Computed values

With r²SCAN, we obtain for Ru at the Σ9 (114)[1-10] symmetric tilt grain boundary in fcc Cu (0.92 solute atoms per nm²) (remark: this method missed its lab check; a lower structure may exist) a segregation energy at the most favorable segregation site, referenced to the lowest-energy bulk Cu site (negative means segregation is favorable) of -0.22 eV.